Computed values

[DFT (r2SCAN)] AlTi2Nb2N5 [I4/mmm], spin-orbit: if heavy: logarithmic average phonon frequency ω_log in r2SCAN, including any spin-orbit correction = 18.6 meV, defect-free London length λ_L = 47 nm, r2SCAN superconducting coherence length in the clean limit, including any spin-orbit correction = 23 nm, r2SCAN Fermi-surface spread of the superconducting gap Δ_k, including any spin-orbit correction = 59 %, λ_ep⟨(ħω)²⟩ in r²SCAN, including any correction for spin–orbit coupling = 1002 meV²
[HSEsol] Mg₂TaN₃ [Cmc2₁, orthorhombic]: net magnetic moment μ = 0.00 μ_B/atom